Within DFT-PBEsol, Zr2OS (P6_3/mmc, hexagonal) (remark: without LO-TO splitting) is found to have a highest optical phonon frequency at Γ of 403 cm-1. Cu2SrTe2 (I4/mmm, tetragonal) (+1.2% uniaxial strain along [100]) was studied in BLYP (remark: without LO-TO splitting), where its highest optical phonon frequency at Γ equals 123 cm-1. Within DFT (r2SCAN), In4N3As (P3m1) (-3.6% uniaxial strain along [0001]) (remark: doubtful: the k-mesh, or the interpolation on it, may be too coarse; without LO-TO splitting) is found to have a highest optical phonon frequency at Γ of 551 cm-1. Within DFT (LDA), SnSrBa (F-43m, cubic) (remark: without LO-TO splitting) is found to have a highest optical phonon frequency at Γ of 102 cm-1. PbGaFe (F-43m, cubic) was studied in DFT (LDA) (remark: not the ground state; without LO-TO splitting), where its highest optical phonon frequency at Γ equals 184 cm-1. CrNi2Ag (P4/mmm) (at 10 GPa) was studied in DFT (r2SCAN) (remark: without LO-TO splitting), where its highest optical phonon frequency at Γ equals 328 cm-1. Within DFT-PBEsol, LiCsI2 (P4/nmm, tetragonal) (-1.5% uniaxial strain along [001]) (remark: without LO-TO splitting) is found to have a highest optical phonon frequency at Γ of 336 cm-1. Cd4SSeTe2 (P-42m, tetragonal) (+6.75% shear strain between [001] and [100]) was studied in hybrid DFT (HSE06) (remark: without LO-TO splitting), where its highest optical phonon frequency at Γ equals 238 cm-1.